Calculated properties

Si(100)-(2×1), with one NH2 and one H on each dimer, and every NH2 on the same side of the row, etch step (*Si)2(*SiH)Si(NH2) + HF(g) + H2O(g) → (*Si)2(*SiH)SiF + H2O(g) + NH3(g) (HF replacing NH2, with H2O as the proton's relay), 1.18 nm² cell by transition-state theory on HSE06-D3(BJ)//r2SCAN+rVV10 with a ωB97M-V cluster correction (remark: r2SCAN+rVV10 missed its lab check on barriers) → common logarithm of the rate coefficient in s⁻¹ for crossing the barrier from the adsorbed state at 25 °C 2.8, common logarithm of the rate coefficient in s⁻¹ for crossing the barrier from the adsorbed state at 250 °C 7.0, common logarithm of the rate coefficient in s⁻¹ for crossing the barrier from the adsorbed state at 600 °C 9.2
α-cristobalite SiO2(101) with 4.9 single silanols per nm², reaction O-Sn(NMe2)3* + O3 → O-Sn(NMe2)2(NMeCH2-OOOH)* (oxidant's insertion; following O-H* + Sn(NMe2)4 → O-Sn(NMe2)3* + HNMe2; the grafted Sn is bonded to one O of the surface), 1.63 nm² cell by transition-state theory on rev-vdW-DF2//r2SCAN+rVV10 (remark: not checked against measurements; a higher saddle may lie on the way; a lower path may exist; an electron probably moves on adsorption; one determinant describes ozone poorly; the surface has already gained unpaired spins) → log10 of the rate coefficient in s⁻¹ for crossing the barrier out of the adsorbed state at 100 °C 9.4, log10 of the rate coefficient in s⁻¹ for crossing the barrier out of the adsorbed state at 200 °C 10.2, log10 of the rate coefficient in s⁻¹ for crossing the barrier out of the adsorbed state at 300 °C 10.7, log10 of the rate coefficient in s⁻¹ for crossing the barrier out of the adsorbed state at 400 °C 11.1